Simulation summary

| Crystal | Space group | Theory | Theoretical direct gap E_g^dir [eV] |
|---|---|---|---|
| RaCrSi2O6 | P4/mmm, no. 123 | r2SCAN+U | 2.79 |
| LiMnSiO4 | Imma, no. 74 | r2SCAN | 1.20 |
| CuFeO(PO4) | C2/c, no. 15 | r2SCAN | 1.30 |
| VI2 | Fd-3m | HSE06 | 3.54 |